First-principles data

When Nb5As2P3 (P-6m2) is calculated with r²SCAN+SOC, the density of states within about 0.2 eV of the Fermi energy is 0.209 states/eV per atom.
When NaCl-type ZnSe is calculated with TM, the calculated band gap is 0.0 eV. Measurements on ZnSe (cubic, F-43m) find a band gap of 2.67 eV (300 K).
We ran HSE06+D3 on CdCl2-type MgCl2 and found that its calculated minimum vertical band gap is 7.051 eV. When it is measured, the band gap is 9.2 eV.
We ran PBEsol on SrCuAgGeS3Se (P1) and found that its lattice parameter a is 6.045 Å, its b lattice parameter is 6.067 Å, its lattice constant c is 6.072 Å, its ρ_calc is 4.965 g cm⁻³, its average nearest-neighbour interatomic distance is 2.385 Å and its shortest center-to-vertex distance in the Cu coordination polyhedron is 2.223 Å.
When Zr5NbAu2 (P-4m2) is calculated with PBEsol, the bulk modulus is 141 GPa.
When Zr4GaGeC2 (P-6m2) (on the lattice of Zr4GaSnC2) is calculated with PBEsol, the ρph(300 K) in the ab plane is 33.15 μΩ cm, the 300 K lattice-scattering resistivity along c is 72.66 μΩ cm, the electron-phonon interaction constant lambda is 0.584 and the average distance an electron travels between collisions at room temperature is 6.877 nm.
We ran r²SCAN+rVV10 on Ba3SrNb2O9 (P-3m1) and found that its formation energy is -3.2 eV atom⁻¹.
When NaLuO2 (P63/mmc) (-1% uniaxial strain along [1-100]) is calculated with r2SCAN (remark: without LO-TO splitting), the maximum zone-center phonon frequency (no LO-TO splitting) is 523 cm⁻¹.
When Ca2Mg2SiGe5 (Pm) is calculated with r2SCAN, the density of states within about 0.4 eV of the Fermi energy is 0.191 states/eV per atom, the largest normal-mode wavenumber at the simulation cell's Brillouin-zone center is 351.8 cm⁻¹ and the excess enthalpy over a mechanical mixture of Pmn21 CaMgSi3 and Pmn21 CaMgGe3 is -17.82 meV per atom.
We ran r²SCAN-L on TiIn3 (I4/mmm) and found that its mean atomic volume is 21 Å³/atom.
When Ti2CO (I41/amd) is calculated with HISS, the lowest zone-center optical phonon frequency (negative if imaginary) is 244.0 cm⁻¹.
We ran r2SCAN on La2Cr2O3Se2 (I4/mmm) (remark: not the ground state) and found that its ρ_calc is 6.152 g cm⁻³, its average nearest-neighbour interatomic distance is 2.357 Å, its lattice parameter a is 4.111 Å, its lattice constant c is 18.77 Å and its mean bond length between the Se site and its 4 nearest neighbours is 2.750 Å.